First-principles data

At the ωB97M-V/SMD//B3LYP-D4 with no outer waters level, aqueous [Ru(C2H4NO2)2(OH)(H2O)] (octahedral, doublet, ligand bound by 2 amine N and 2 carboxyl O; ligand, in any protonation state: glycinate) shows an E(HOMO) of -8.717 eV, a lowest unoccupied MO energy (orbital may be spatially diffuse) of -0.146 eV, a gas-to-solution transfer energy (continuum solvent model) of -234.3 kJ mol⁻¹ and a μ of 17.08 D.